Simulation summary

Within PET-OMAD-S (machine-learned potential), SrCaAuSb [F-43m] (ε_[100] = +1.5%, uniaxial) is found to have a strain energy of 0.984 meV atom⁻¹ and a σ (uniaxial, tension positive) of 0.758 GPa.
Within r²SCAN, La₄N₂S₃ [C2/c] (ε_[010] = +1.5%, uniaxial) is found to have a strain energy of 1.733 meV atom⁻¹ and a σ (uniaxial, tension positive) of 1.532 GPa.